Simulation summary

compound  symmetry  system  functional  result
tetragonal CuNb2Sb3  P-4m2  -  PET-OMAD-S (machine-learned potential)  formation energy -0.25 eV/atom
monoclinic Mg2CdHgZn2Te6  P2  +2.4% biaxial strain parallel to (001)  PET-OMat-S (machine-learned potential)  E_strain 7.843 meV/atom; average in-plane stress (σxx + σyy)/2 (tensile > 0) 1.678 GPa
tetragonal CdMgPt2Al  I-4m2  -  optPBE-vdW  formation energy -0.63 eV/atom
InAlP2  P-4m2  at 0.5 GPa  DFT-HSE06  frequency of the lowest Γ-point optical mode (negative values denote imaginary frequencies) 65.04 cm-1